The etch step CF4(g) → CF3 (on 1 O and 1 Ti) + F (on 1 Ti), with the surface's Ti-O parted (CF4 breaking its C-F bond) on unmodified anatase TiO2(001) (cell area 1.28 nm²) was studied in r²SCAN+rVV10 (remark: not checked against measurements; a higher saddle may lie on the way; the saddle covers only a later part of the step; the saddle covers only part of the step; the surface is metastable, as it has a lower form), where its reverse activation barrier, Ea,rev equals 4.07 eV. The etch step (*Si)2SiF2 + Cl2(g) → (*Si)SiClF2 + *SiCl (Cl2 breaking the Si-Si back bond; once the site has reacted with 1 F2) on fluorine-passivated Si(100)-2×1 surface with one fluorine atom on each dimer atom (in-plane cell area of 1.18 nm²) was studied in r²SCAN+rVV10 (remark: this method missed its lab check on barriers; a lower path may exist; for an etchant aimed at that atom, though a free one may go elsewhere; the molecule's second half may instead land elsewhere or escape), where its reverse activation barrier equals 2.92 eV. Within RPBE//r²SCAN+rVV10, the etch step (*N)3Si(NH2) + HF(g) + H2O(g) → (*N)2SiF(NH2) + *NH + H2O(g) (HF breaking the Si-N back bond, with H2O as the proton's relay) on a-Si3N4 surface at coverages of 4.3 nm⁻² for NH2 and 4.3 nm⁻² for NH (surface Si with pre-reaction bonds to N of 1.73, 1.73, 1.79 and 1.79 Å, of which the 1.79 Å one breaks, lateral cell area 1.16 nm²) (remark: r2SCAN+rVV10 missed its lab check on barriers; a higher saddle may lie on the way; a lower path may exist; its edge-sharing tetrahedra may be unusually reactive; one patch of a glass that a learned potential made; one site of one small amorphous model; the product has a lower form; the surface is metastable, as it has a lower form) is found to have a ΔE‡_rev (adsorbed products → TS) of 0.36 eV. The reaction NH* → N* + H* (decomposition of an adsorbed fragment; the group's H moves to a surface Ge atom that is two bonds from its site) bridging the two atoms of one dimer (Ge and Ge) on otherwise clean Ge(001)-2×1 (2.56 nm² cell) was studied in rev-vdW-DF2//r²SCAN+rVV10 (remark: r2SCAN+rVV10 missed its lab check on barriers; a state with two lone dangling bonds may have a lower, spin-polarized form; its electronic state is in doubt; other bonds change too; the forward barrier counts from a state in which a bond has already changed; the surface rearranged as it relaxed), where its barrier for the reverse reaction equals 0.74 eV. threefold-coordinated Si with back bonds to one Ge, one O and one Si near the interface of HfO2/SiO2 on Si-strained Si0.5Ge0.5(001) (0.4 Å into the Si0.5Ge0.5 from interface 4, the lower (001) face of Si0.5Ge0.5 against SiO2, total charge +1, reaction: Si-H → bare Si + H in a nearby bond) was studied in HISS (remark: one path at one site in one model; the same calculation in HSE06 missed its lab check), where its reverse energy barrier equals 1.02 eV. The ligand transfer F* + AlCl(CH3)2 → CH3* + AlFCl(CH3), which hands CH3 to a top In atom (originally bonded to 3 O and 3 F; already with 2 CH3 in place of as many F; already 2.7 Å from its original site) on fluorinated (111)-oriented slab of bixbyite In2O3 with 3.4 × 10¹⁴ fluorine atoms per cm² (cell area 1.78 nm²) was studied in ωB97M-V//r²SCAN+rVV10 (remark: r2SCAN+rVV10 missed its lab check on barriers; other bonds change too; the barrier may be largely the molecule's release from another site), where its barrier for the reverse step, starting from the adsorbed products equals 1.30 eV. Within HSE06-D3(BJ)//r²SCAN+rVV10, the etch step *OH + *OH → *O + H2O(g) (H2O forming from OH and a neighbouring OH; once the site has reacted with 2 HCl) on adsorbate-free monoclinic ZrO2(001) (in-plane cell area of 1.07 nm²) (remark: not checked against measurements; the initial surface may have a lower form; the product is barely a minimum; the surface is metastable, as it has a lower form) is found to have a ΔE‡_rev (adsorbed products → TS) of 0.01 eV. Within LC-ωPBE, a Si dangling bond (backed by two Si and one Ge, a centre of the Pb family) near the interface of SiO2/Si0.5Ge0.5(001) strained to Si (0.9 Å into the Si0.5Ge0.5 from interface 1, total charge 0, reaction: Si• + NH3 → Si-NH2 + H) (remark: one path at one site in one model; the bonds that change differ from those named; the released atom ends up bonded, not free; may include a change elsewhere in the stack; the products have a lower arrangement; not checked against measurements) is found to have a reverse energy barrier of 0.86 eV. The ligand transfer F* + SiCl4 → Cl* + SiFCl3, which hands Cl to a top Ga atom (originally bonded to 5 F; already with 1 Cl in place of as many F) on five-coordinate site of GaF3(01-12) (cell area 2.01 nm²) was studied in HSE06-D3(BJ)//r²SCAN+rVV10 (remark: r2SCAN+rVV10 missed its lab check on barriers; a higher saddle may lie on the way; other bonds change too; the saddle covers only a later part of the step; the saddle covers only part of the step), where its barrier for the reverse step, starting from the adsorbed products equals 0.49 eV. Within RPBE, a near-interface Ge dangling bond backed by three Ge, HfO2 on Ge(001) (0.7 Å into the Ge from interface 2, the lower (001) face of Ge against HfO2, total charge 0, reaction: Ge-H + H′2 → Ge-H′ + HH′) (remark: one path at one site in one model; an end point may not be fully relaxed; more than one step, with one saddle converged; not checked against measurements) is found to have a reverse energy barrier of 1.10 eV. Within rev-vdW-DF2//r²SCAN+rVV10, the reaction O-H* + Ti(NEtMe)4 → O-Ti(NEtMe)3* + HNEtMe (first ligand exchange) on hydroxylated α-cristobalite SiO2(101) (single silanols, 4.9 OH/nm²) (simulation cell of area 1.63 nm²) (remark: r2SCAN+rVV10 missed its lab check on barriers; a higher saddle may lie on the way; the saddle covers only a later part of the step; the saddle covers only part of the step) is found to have a ΔE‡_rev (adsorbed products → TS) of 0.56 eV. The reaction Al(CH3)2* + H* → AlCH3* + CH4(g) (elimination from an adsorbed fragment; the group's CH3 leaves with the other site's H) at two bonded surface atoms (In-H and N-Al(CH3)2) on otherwise clean InN(10-10) surface (surface supercell of 1.61 nm²) was studied in HSE06-D3(BJ)//r²SCAN+rVV10 (remark: not checked against measurements; its electronic state is in doubt; the surface rearranged as it relaxed), where its ΔE‡_rev (adsorbed products) equals 1.46 eV. an As–As bonded As dangling bond with two further Ga back-bonds, close to the Al2O3-on-As-terminated GaAs(001) interface (1.2 Å into the GaAs from interface 1, the upper As-terminated (001) face of GaAs against Al2O3, total charge 0, reaction: As• + HF → As-F + H) was studied in HISS (remark: one path at one site in one model; the dangling bond's spin starts on another atom; the released atom ends up bonded, not free; an end point may not be fully relaxed; more than one step, with one saddle converged; the path dips below its end; not checked against measurements), where its reverse energy barrier equals 1.14 eV. Within HISS, an O vacancy near the interface of SiO2 on Si0.75Ge0.25(001) strained to Si (5.7 Å into the amorphous SiO2 from interface 1, total charge 0, reaction: Si-Si + HF → Si-F + H-Si) (remark: one path at one site in one model; an end point may not be fully relaxed; not checked against measurements) is found to have a reverse energy barrier of 4.35 eV. Within HSE06-D3(BJ)//r²SCAN+rVV10, the reaction CH2* → CH* + H* (decomposition of an adsorbed fragment; the group's H moves to a surface Ge atom that is bonded to its site) bridging neighbouring atoms of two dimers in one row (Si and Si) on otherwise clean Si0.5Ge0.5(001)-2×1, strained to the lattice of Si (−2.0%) (2.36 nm² cell) (remark: r2SCAN+rVV10 missed its lab check on barriers; a state with two lone dangling bonds may have a lower, spin-polarized form; may include a dimer's change of tilt; one random arrangement of the alloy; other bonds change too; the path was followed in a higher electronic state) is found to have a barrier for the reverse reaction of 1.42 eV. a near-interface Si dangling bond backed by three Si, HfO2 on Si(001) (0.6 Å into the Si from interface 1, the upper (001) face of Si against HfO2, total charge 0, reaction: Si-H → bare Si + H on a nearby anion) was studied in r2SCAN (remark: one path at one site in one model; the end is hardly a minimum; the same calculation in HSE06 missed its lab check), where its reverse energy barrier equals 0.02 eV and its total-energy change from initial to final state equals 0.92 eV.